zinc-blende AlP [F-43m], interstitial C by the study of a defect (r2SCAN, against HSE06's band edges) => defect's formation energy in mid-gap, under the growth that favours it 4.47 eV, interstitial's formation energy in mid-gap, from its element 4.47 eV
AsGa$_4$Sb$_3$ [I$\bar{4}$2m], $\mathrm{Zn_{i}}$ center by the study of a defect (r2SCAN+rVV10, against HSE06's band edges) => defect's formation energy in mid-gap, under the growth that favours it 2.05 eV, interstitial's formation energy in mid-gap, from its element 2.05 eV
Zn2Sn2Sb3As [C2], Cr on Sn's site by the study of a defect (r2SCAN+rVV10, against HSE06's band edges) => defect's formation energy in mid-gap, under the growth that favours it 1.32 eV, defect's formation energy in mid-gap on its cheapest site, under the growth that favours it 1.32 eV
antiperovskite Ca$_3$OSn [Pm$\bar{3}$m], $\mathrm{As_{O}}$ center by the study of a defect (r2SCAN, against HSE06's band edges) => defect's formation energy in mid-gap, under the growth that favours it 2.29 eV
GaO$_4$Ta [Pnc2], $\mathrm{Cr_{Ga}}$ center by the study of a defect (r2SCAN, against HSE06's band edges) => defect's formation energy in mid-gap, under the growth that favours it -0.03 eV
Hf$_2$LiNa$_3$S$_6$ [C2/m], $\mathrm{Bi_{Hf}}$ center by the study of a defect (r2SCAN, against HSE06's band edges) => defect's formation energy in mid-gap, under the growth that favours it 0.12 eV
GeSi7O16 [P3121], interstitial Al by the study of a defect (r2SCAN, against HSE06's band edges) => defect's formation energy in mid-gap, under the growth that favours it 2.44 eV, interstitial's formation energy in mid-gap, from its element -1.79 eV
In4GeS4 [Pa-3], interstitial Al by the study of a defect (r2SCAN, against HSE06's band edges) => defect's formation energy in mid-gap, under the growth that favours it 0.83 eV, interstitial's formation energy in mid-gap, from its element -0.32 eV
Ba$_2$O$_5$Y$_2$ [C2/m], $\mathrm{Sr_{Y}}$ center by the study of a defect (r2SCAN, against HSE06's band edges, with one trapped carrier's self-interaction removed) => defect's formation energy in mid-gap, under the growth that favours it -0.26 eV
monoclinic GeP, $\mathrm{Cl_{i}}$ center by the study of a defect (r2SCAN+rVV10, against HSE06's band edges) => defect's formation energy in mid-gap, under the growth that favours it 2.85 eV, interstitial's formation energy in mid-gap, from its element 1.03 eV
Mg4TeSe2S [P-4m2], Na on Mg's site by the study of a defect (r2SCAN+rVV10, against HSE06's band edges, with one trapped carrier's self-interaction removed) => defect's formation energy in mid-gap, under the growth that favours it 0.66 eV
GaAl7N8 [Cm], Be on Al's site by the study of a defect (r2SCAN, against HSE06's band edges, with one trapped carrier's self-interaction removed) => defect's formation energy in mid-gap, under the growth that favours it 1.04 eV
Bi$_2$Br$_3$Cs$_3$I$_6$ [P$\bar{3}$m1], $\mathrm{Te_{I}}$ center by the study of a defect (r2SCAN+rVV10, against HSE06's band edges) => defect's formation energy in mid-gap, under the growth that favours it 1.42 eV
K6HgSe4 [P63mc], As on Se's site by the study of a defect (r2SCAN+rVV10, against HSE06's band edges) => defect's formation energy in mid-gap, under the growth that favours it 1.30 eV
GaNO$_2$Zn$_2$ [Cmc2$_1$], $\mathrm{Ni_{i}}$ center by the study of a defect (r2SCAN, against HSE06's band edges) => defect's formation energy in mid-gap, under the growth that favours it 3.46 eV, interstitial's formation energy in mid-gap, from its element 2.36 eV
As$_4$BeSi$_2$Zn [I$\bar{4}$], $\mathrm{As_{Si}}$ center by the study of a defect (r2SCAN, against HSE06's band edges) => defect's formation energy in mid-gap, under the growth that favours it 0.95 eV, defect's formation energy in mid-gap on its cheapest site, under the growth that favours it 0.86 eV
HfO2 [Pca21], interstitial F by the study of a defect (r2SCAN, against HSE06's band edges) => defect's formation energy in mid-gap, under the growth that favours it 0.99 eV, interstitial's formation energy in mid-gap, from its element -1.81 eV
CFNSSn [Pnma], $\mathrm{H_{i}}$ center by the study of a defect (r2SCAN+rVV10, against HSE06's band edges) => defect's formation energy in mid-gap, under the growth that favours it 1.75 eV
CdS$_4$Zn$_3$ [P$\bar{4}$3m], $\mathrm{Co_{i}}$ center by the study of a defect (r2SCAN, against HSE06's band edges) => defect's formation energy in mid-gap, under the growth that favours it 1.74 eV, interstitial's formation energy in mid-gap, from its element 1.74 eV
chalcopyrite CuInSe$_2$ [I$\bar{4}$2d], $\mathrm{Pd_{i}}$ center by the study of a defect (r2SCAN, against HSE06's band edges) => defect's formation energy in mid-gap, under the growth that favours it 1.28 eV, interstitial's formation energy in mid-gap, from its element 1.01 eV
BiLaO$_3$ [R3c], $\mathrm{Fe_{Bi}}$ center by the study of a defect (r2SCAN, against HSE06's band edges) => defect's formation energy in mid-gap, under the growth that favours it 1.77 eV
GaIn$_7$P$_8$ [F$\bar{4}$3m], $\mathrm{Be_{i}}$ center by the study of a defect (r2SCAN+rVV10, against HSE06's band edges) => defect's formation energy in mid-gap, under the growth that favours it 1.59 eV, interstitial's formation energy in mid-gap, from its element 1.51 eV
zinc-blende MgTe, $\mathrm{As_{Te}}$ center by the study of a defect (r2SCAN+rVV10, against HSE06's band edges) => defect's formation energy in mid-gap, under the growth that favours it 0.62 eV
AsCs$_2$LiO$_4$ [Cmc2$_1$], $\mathrm{H_{i}}$ center by the study of a defect (r2SCAN, against HSE06's band edges) => defect's formation energy in mid-gap, under the growth that favours it 1.25 eV
Cd$_7$Te$_8$Zn [F$\bar{4}$3m], $\mathrm{Bi_{Te}}$ center by the study of a defect (r2SCAN+rVV10, against HSE06's band edges, with one trapped carrier's self-interaction removed) => defect's formation energy in mid-gap, under the growth that favours it 0.89 eV, defect's formation energy in mid-gap on its cheapest site, under the growth that favours it 0.89 eV
S$_2$Sc$_2$Te [Immm], $\mathrm{Fe_{i}}$ center by the study of a defect (r2SCAN+rVV10, against HSE06's band edges) => defect's formation energy in mid-gap, under the growth that favours it 0.52 eV, interstitial's formation energy in mid-gap, from its element 0.52 eV
BeMgP$_4$Sn$_2$ [I$\bar{4}$], $\mathrm{Cl_{i}}$ center by the study of a defect (r2SCAN, against HSE06's band edges) => defect's formation energy in mid-gap, under the growth that favours it 3.77 eV, interstitial's formation energy in mid-gap, from its element 1.18 eV
SiSeS [P21/c], interstitial Al by the study of a defect (r2SCAN+rVV10, against HSE06's band edges) => defect's formation energy in mid-gap, under the growth that favours it 2.69 eV, interstitial's formation energy in mid-gap, from its element 1.23 eV
Zn3SeS2 [Cc], Cd on Zn's site by the study of a defect (r2SCAN, against HSE06's band edges) => defect's formation energy in mid-gap, under the growth that favours it 0.26 eV
BaO$_6$Te$_2$ [Cmcm], $\mathrm{Sn_{Te}}$ center by the study of a defect (r2SCAN, against HSE06's band edges, with one trapped carrier's self-interaction removed) => defect's formation energy in mid-gap, under the growth that favours it 1.30 eV, defect's formation energy in mid-gap on its cheapest site, under the growth that favours it 1.30 eV
Be$_4$SeTe$_3$ [P$\bar{4}$m2], $\mathrm{Sn_{Se}}$ center by the study of a defect (r2SCAN, against HSE06's band edges) => defect's formation energy in mid-gap, under the growth that favours it 2.21 eV
Al$_3$GaO$_6$ [R$\bar{3}$], $\mathrm{Na_{i}}$ center by the study of a defect (r2SCAN, against HSE06's band edges, with one trapped carrier's self-interaction removed) => defect's formation energy in mid-gap, under the growth that favours it 3.54 eV, interstitial's formation energy in mid-gap, from its element 2.20 eV